First-principles data

| Compound | Symmetry | System | Theory | Remark | Result |
|---|---|---|---|---|---|
| Ge | Fd-3m, #227 | Pb_Ge at the 90° Shockley partial, Burgers vector 1/6⟨112⟩, line along ⟨110⟩, glide plane (111), core structure: glide set, with the double-period reconstruction, one defect per 16.1 Å of line | HSE06 on r²SCAN geometries | the same calculation in r2SCAN missed its lab check in Si; an electronic state is unsure | defect–dislocation binding energy at EF = EV + 0.04 eV, positive for attraction 0.49 eV; defect–dislocation binding energy at EF = EV + 0.61 eV, positive for attraction 0.49 eV |
| W | Im-3m | W vacancy at the ⟨100⟩ edge dislocation, Burgers vector ⟨100⟩, line along ⟨011⟩, glide plane (011), one defect per 8.9 Å of line | RPBE on PBEsol geometries | the same calculation in r2SCAN missed its lab check | binding energy to the dislocation (positive = attractive) 2.63 eV |
| gallium arsenide (GaAs) | F-43m, #216 | Ga-site Sn at the Ga core of the 90° Lomer dislocation, Burgers vector 1/2⟨110⟩, line along ⟨110⟩, glide plane (001), core structure: 5/7 ring, one defect per 16.0 Å of line | dielectric-dependent r²SCAN hybrid on r²SCAN geometries | the same calculation in r2SCAN missed its lab check in Si; includes the potential of a charged line, which depends on the cell; the crystal between the cell's cores is strongly sheared | defect–dislocation interaction energy at defect charge q = +1, with attraction counted as positive 0.83 eV |
| indium phosphide (InP) | F-43m, #216 | In_P substitutional defect at a 30° Shockley partial with P core, Burgers vector 1/6⟨112⟩, line along ⟨110⟩, glide plane (111), core structure: glide set, with its core atoms paired along the line, one defect per 16.7 Å of line | r2SCAN meta-GGA | this method missed its lab check in Si | binding energy to the dislocation (positive = attractive) for a mid-gap Fermi level, charge state 0 at the core and +1 in the bulk 1.53 eV; defect–dislocation interaction energy at defect charge q = 0, with attraction counted as positive 1.50 eV; defect–dislocation interaction energy at defect charge q = -1, with attraction counted as positive 1.46 eV |
| Si | Fd-3m, #227 | W_Si at the 30° Shockley partial, Burgers vector 1/6⟨112⟩, line along ⟨110⟩, glide plane (111), core structure: glide set, with its core atoms paired along the line, one defect per 15.4 Å of line | HSE06 on r²SCAN geometries | the same calculation in r2SCAN missed its lab check | defect–dislocation binding energy at EF = EV + 0.16 eV, positive for attraction 0.85 eV; defect–dislocation binding energy at EF = EV + 1.11 eV, positive for attraction 0.78 eV |
| gallium phosphide (GaP) | F-43m, #216 | Ga-site In at the Ga core of the 90° Lomer dislocation, Burgers vector 1/2⟨110⟩, line along ⟨110⟩, glide plane (001), core structure: 5/7 ring, one defect per 15.4 Å of line | r2SCAN meta-GGA | this method missed its lab check in Si; the crystal between the cell's cores is strongly sheared | defect–dislocation binding energy at EF = EV + 0.34 eV, positive for attraction 0.53 eV; defect–dislocation binding energy at EF = EV + 1.14 eV, positive for attraction 0.53 eV |
| C | Fd-3m, #227 | N_C at the 90° Shockley partial, Burgers vector 1/6⟨112⟩, line along ⟨110⟩, glide plane (111), core structure: glide set, with the double-period reconstruction, one defect per 10.1 Å of line | r2SCAN meta-GGA | this method missed its lab check in Si | binding energy to the dislocation (positive = attractive) for a mid-gap Fermi level, charge state 0 at the core and +1 in the bulk 1.62 eV; defect–dislocation interaction energy at defect charge q = +1, with attraction counted as positive 0.41 eV; defect–dislocation interaction energy at defect charge q = 0, with attraction counted as positive 2.23 eV; defect–dislocation interaction energy at defect charge q = -1, with attraction counted as positive 3.16 eV |
| gallium nitride (GaN) | P6_3mc, #186 | Ge substituting for Ga at an undissociated basal screw dislocation, Burgers vector 1/3⟨11-20⟩, line along ⟨11-20⟩, core structure: shuffle set, in the middle of a six-membered ring, one defect per 12.7 Å of line | HSE06 on r²SCAN geometries | the same calculation in r2SCAN missed its lab check in Si | defect–dislocation interaction energy at defect charge q = +1, with attraction counted as positive 0.09 eV |
| SiC | P6_3mc, #186 | Ga_Si at the Si core of the basal-plane 90° Shockley partial dislocation, 4H polytype, Burgers vector 1/3⟨1-100⟩, line along ⟨11-20⟩, glide plane (0001), core structure: glide set, with the single-period reconstruction, one defect per 12.3 Å of line | dielectric-dependent r²SCAN hybrid on r²SCAN geometries | the same calculation in r2SCAN missed its lab check in Si | defect–dislocation interaction energy at defect charge q = -1, with attraction counted as positive 0.45 eV |
| Au | Fm-3m | In on Au's site at the 1/2⟨110⟩ 60° dislocation, Burgers vector 1/2⟨110⟩, line along ⟨110⟩, glide plane (111), one defect per 8.7 Å of line | GGA-PBEsol | the same calculation in r2SCAN missed its lab check in other metals | binding energy to the dislocation (positive = attractive) 0.18 eV |
| AlN | P63mc | Ge on Al's site at the perfect basal screw dislocation, Burgers vector 1/3⟨11-20⟩, line along ⟨11-20⟩, core structure: shuffle set, in the middle of a six-membered ring, one defect per 12.4 Å of line | dielectric-dependent r²SCAN hybrid on r²SCAN geometries | the same calculation in r2SCAN missed its lab check in Si | defect–dislocation interaction energy at defect charge q = +1, with attraction counted as positive 0.13 eV |
| aluminum arsenide (AlAs) | F-43m, #216 | S substituting for As at the Al core of a 30° Shockley partial, Burgers vector 1/6⟨112⟩, line along ⟨110⟩, glide plane (111), core structure: glide set, with its core atoms paired along the line, one defect per 16.1 Å of line | r2SCAN meta-GGA | this method missed its lab check in Si; includes the potential of a charged line, which depends on the cell | defect–dislocation interaction energy at defect charge q = +1, with attraction counted as positive 0.53 eV |
| zinc oxide (ZnO) | P6_3mc, #186 | Hg substituting for Zn at an undissociated basal screw dislocation, Burgers vector 1/3⟨11-20⟩, line along ⟨11-20⟩, core structure: shuffle set, in the middle of a six-membered ring, one defect per 12.9 Å of line | HSE06 on r²SCAN geometries | the same calculation in r2SCAN missed its lab check in Si | defect–dislocation binding energy at EF = EV + 0.03 eV, positive for attraction 0.66 eV; defect–dislocation binding energy at EF = EV + 2.46 eV, positive for attraction 0.66 eV |
| Nb | Im-3m, #229 | Ru solute substituting for Nb at the edge dislocation with Burgers vector 1/2⟨111⟩, dislocation with b = 1/2⟨111⟩ lying along ⟨112⟩ in the (110) slip plane, defect–image distance 8.0 Å along the line | r²SCAN on PBEsol geometries | this method missed its lab check in other metals | binding energy to the dislocation (positive = attractive) 0.11 eV |
| aluminum antimonide (AlSb) | F-43m, #216 | Sb_Al substitutional defect at a 30° Shockley partial with Al core, Burgers vector 1/6⟨112⟩, line along ⟨110⟩, glide plane (111), core structure: glide set, with its core atoms paired along the line, one defect per 17.5 Å of line | HSE06 on r²SCAN geometries | the same calculation in r2SCAN missed its lab check in Si | defect–dislocation interaction energy at defect charge q = 0, with attraction counted as positive 0.89 eV |